Calculated properties

formula; theory; valence offset (film less substrate) [eV]; conduction offset (film less substrate) [eV]
P4/nmm ThOTe(001) on Fd-3m Si(100); r²SCAN+rVV10 with HSE06 band edges; -0.421; -0.995
antiperovskite Na3OCl(100)/cubic Si(100) interface, coincidence cell 2; r²SCAN+rVV10 with HSE06 band edges; -2.76; -0.210
cubic Ca3BiN(100)/monoclinic BiVO4(010) interface; r²SCAN+rVV10 with HSE06 band edges; 2.95; 0.515
orthorhombic Sr2SnS4(100)/tetragonal GeO2(100) interface; r²SCAN+rVV10 with HSE06 band edges; 3.41; 3.25
trigonal Cs2PtC2(10-10)/tetragonal SnO2(100) interface; r²SCAN+rVV10 with HSE06 band edges; 3.80; 2.46
monoclinic Mg3P2O8(011)/monoclinic In2Ge2O7(110) interface; r²SCAN+rVV10 with HSE06 band edges; 0.157; 3.52
F-43m CdS(110) on P2/c ZnWO4(110); r²SCAN+rVV10 with HSE06 band edges; 2.14; -0.0995
trigonal B2O3(01-11)/cubic InP(110) interface; r²SCAN+rVV10 with HSE06 band edges; -3.75; 3.38
monoclinic ZrSe3(001)/cubic NaCl(100) interface; r²SCAN+rVV10 with HSE06 band edges; 1.87; -3.87
monoclinic AlNbO4(20-1)/fluorite CaF2(110) interface; r²SCAN+rVV10 with HSE06 band edges; 2.75; -1.63
I-42m Cu2CdSnS4(001) on Pm-3m SrTiO3(100); r²SCAN+rVV10 with HSE06 band edges; 1.44; -0.828
chalcopyrite MgGeP2(110)/orthorhombic LaAsTe(100) interface; r²SCAN+rVV10 with HSE06 band edges; -1.10; 0.532
cubic KHgF3(100)/cubic SnTe(100) interface, coincidence cell 2; r²SCAN+rVV10 with HSE06 band edges; -2.15; -0.241
orthorhombic GeAsSe(001)/eulytite-type Bi4Ge3O12(100) interface; r²SCAN+rVV10 with HSE06 band edges; 1.30; -1.01
columbite CaNb2O6(100)/monoclinic AlGa3N4(010) [wurtzite (11-20)] interface; r²SCAN+rVV10 with HSE06 band edges; -1.09; 0.462
rhombohedral Al2O3(0001)/trigonal CaMg2Bi2(0001) interface; r²SCAN+rVV10 with HSE06 band edges; -5.27; 2.36